First-principles data

Formula & Symmetry & System & observed & Functional & Remark & Result \\
\hline
InBiV$_2$O$_8$ (indium bismuth vanadium oxide) & I$\bar{4}$ & 1 + 1 superlattice & - & SevenNet-0+D3(BJ) (machine-learned potential) & - & shear modulus (Hill average) 36.90 GPa; Young's modulus (Hill average) 101.7 GPa; highest zone-centre vibration of the computed cell 770.7 cm⁻¹; Poisson's ratio (Hill average) 0.378; longitudinal speed of sound in a polycrystal 5.431 km/s; transverse speed of sound in a polycrystal 2.406 km/s \\
Mn-Rh-Co-Al compound MnRhCoAl & F$\bar{4}$3m & - & - & DFT (PBEsol) & - & shear modulus (Hill average) 105.2 GPa; Young's modulus (Hill average) 270.6 GPa; elastic constant C11 302.2 GPa; elastic constant C12 165.5 GPa; elastic constant C44 140.5 GPa; highest zone-centre vibration of the computed cell 329.6 cm⁻¹ \\
Ba2Ga6SiGe & Amm2 & 1 + 1 superlattice & - & PET-MAD-S 1.6 (machine-learned potential) & - & shear modulus (Hill average) 25.01 GPa; Young's modulus (Hill average) 64.44 GPa; Poisson's ratio (Hill average) 0.288; longitudinal speed of sound in a polycrystal 3.760 km/s; transverse speed of sound in a polycrystal 2.051 km/s; elastic Debye temperature 242.4 K \\
Ta$_6$RhSb (tantalum rhodium antimonide) & Pm$\bar{3}$ & 1 + 1 superlattice & - & MACE-MPA-0 (machine-learned potential) & - & shear modulus (Hill average) 81.73 GPa; Young's modulus (Hill average) 222.6 GPa; highest zone-centre vibration of the computed cell 169.8 cm⁻¹; Poisson's ratio (Hill average) 0.362; longitudinal speed of sound in a polycrystal 4.957 km/s; transverse speed of sound in a polycrystal 2.307 km/s \\
NiAs-type BaO & - & - & BaO (Fm-3m): shear modulus = 36 GPa (298 K) & WC & - & shear modulus (Hill average) 33.43 GPa; Young's modulus (Hill average) 88.00 GPa; elastic constant C11 123.4 GPa; elastic constant C12 68.95 GPa; elastic constant C13 39.01 GPa; elastic constant C33 179.4 GPa \\
LiYbAg$_2$SbP & P$\bar{3}$m1 & 2 + 2 superlattice & - & PET-OMat-S (machine-learned potential) & - & shear modulus (Hill average) 25.24 GPa; Young's modulus (Hill average) 67.77 GPa; elastic constant C11 131.2 GPa; elastic constant C12 53.94 GPa; elastic constant C13 44.50 GPa; elastic constant C33 103.5 GPa \\
Pd-Pt-Ni-Cu compound Pd$_2$Pt$_2$NiCu$_3$ & P4mm & 1 + 1 superlattice & - & DFT (PBEsol) & - & shear modulus (Hill average) 68.42 GPa; Young's modulus (Hill average) 185.2 GPa; highest zone-centre vibration of the computed cell 247.3 cm⁻¹; Poisson's ratio (Hill average) 0.353; longitudinal speed of sound in a polycrystal 4.716 km/s; transverse speed of sound in a polycrystal 2.246 km/s \\
BiInAsP & P3m1 & 3 + 3 superlattice & - & PET-OMAD-S (machine-learned potential) & - & shear modulus (Hill average) 23.56 GPa; Young's modulus (Hill average) 63.46 GPa; Poisson's ratio (Hill average) 0.347; longitudinal speed of sound in a polycrystal 3.635 km/s; transverse speed of sound in a polycrystal 1.759 km/s; elastic Debye temperature 205.7 K \\
Mn-Fe-Ir-Co compound MnFeIr$_4$Co$_2$ & Pmmm & 1 + 1 superlattice & - & r2SCAN+rVV10 & doubtful & shear modulus (Hill average) 137.8 GPa; Young's modulus (Hill average) 300.8 GPa; orbital moment of the most magnetic element 0.068 μB; Poisson's ratio (Hill average) 0.091; longitudinal speed of sound in a polycrystal 4.339 km/s; transverse speed of sound in a polycrystal 2.910 km/s \\
Nb4Se3S3 & P-1 & 2 + 2 superlattice & - & PET-MAD-S 1.6 (machine-learned potential) & - & shear modulus (Hill average) 42.14 GPa; Young's modulus (Hill average) 108.1 GPa; Poisson's ratio (Hill average) 0.283; longitudinal speed of sound in a polycrystal 4.833 km/s; transverse speed of sound in a polycrystal 2.660 km/s; elastic Debye temperature 327.1 K \\
Zr4TaWAu2 & P4/mmm & 1 + 1 superlattice & - & SevenNet-l3i5 (machine-learned potential) & - & shear modulus (Hill average) 24.77 GPa; Young's modulus (Hill average) 70.04 GPa; elastic constant C11 173.5 GPa; elastic constant C12 99.08 GPa; elastic constant C13 130.0 GPa; elastic constant C33 154.2 GPa \\
NbSeSH & R3m & 2 + 2 superlattice & - & rVV10 & - & shear modulus (Hill average) 32.13 GPa; Young's modulus (Hill average) 80.80 GPa; elastic constant C11 197.9 GPa; elastic constant C12 62.13 GPa; elastic constant C13 13.26 GPa; elastic constant C33 50.70 GPa \\